Calculated properties

With B3LYP-D4/C-PCM, we obtain for the aqueous Si(OH)₃-OSiH₃ + H₃PO₄ + H₃O⁺ reaction (Si–O cleavage, SiO₂ cluster model) (3 further explicit waters, etchant at 1 mol/L, its parts already together, associative path) (remark: this method missed its lab check; a lower path may exist) a Gibbs energy change at 25 °C on going from the structure at the foot of the ωB97M-V barrier to the one at its top of 63.0 kJ/mol.
With B3LYP-D4/C-PCM, we obtain for the aqueous Ge(SiH₃)₂(OH)-SiH₃ + OH⁻ reaction (Ge–Si cleavage, SiGe cluster model) (3 further explicit waters, etchant at 1 mol/L, direct path with no adduct) (remark: this method missed its lab check; ωB97M-V's barriers for Ge and SiGe are far above those from measured etch rates) a Gibbs energy change at 25 °C on going from the structure at the foot of the ωB97M-V barrier to the one at its top of 92.0 kJ/mol.
With B3LYP-D4/C-PCM, we obtain for Si–N bond cleavage by aqueous NH₂O⁻ in the silicon nitride cluster model Si(OH)₃-NH₂ (3 further explicit waters, etchant at 1 mol/L, associative path) (remark: this method missed its lab check; ωB97M-V's Si-N barriers are far below those from measured etch rates) a Gibbs energy change at 25 °C on going from the structure at the foot of the ωB97M-V barrier to the one at its top of 56.9 kJ/mol.
Calculations on aqueous-phase scission of the germanium–silicon bond in Ge(SiH₃)₃-SiH₃ (a molecular model for SiGe) by HF (3 further explicit waters, etchant at 1 mol/L, direct path with no adduct) with B3LYP-D4/C-PCM (remark: this method missed its lab check; ωB97M-V's barriers for Ge and SiGe are far above those from measured etch rates) yield a Gibbs energy change at 25 °C on going from the structure at the foot of the ωB97M-V barrier to the one at its top of 208.5 kJ/mol.
Calculations on the aqueous cleavage of the Ge-Si bond of GeH(OH)2-SiH3 (a cluster model of SiGe) by water (3 further explicit waters, in pure water, direct path with no adduct) with B3LYP-D4/C-PCM (remark: this method missed its lab check; ωB97M-V's barriers for Ge and SiGe are far above those from measured etch rates) yield a Gibbs energy change at 25 °C on going from the structure at the foot of the ωB97M-V barrier to the one at its top of 173.2 kJ/mol.
With B3LYP-D4/C-PCM, we obtain for the aqueous cleavage of the Ga-O bond of Ga(OH)2(H2O)-OSi(OH)3 (a cluster model of a silicate of Ga) by F⁻ (3 further explicit waters, etchant at 1 mol/L, a path on which the metal first binds the new group) (remark: this method missed its lab check; the metal has fewer neighbors than in many solids, so may react far more easily than its film; the metal may hold too few waters; ωB97M-V's barriers on metals are below measured ones; forms with a further bridge, which can be much lower, were left out) a Gibbs energy change at 25 °C on going from the structure at the foot of the ωB97M-V barrier to the one at its top of 53.4 kJ/mol.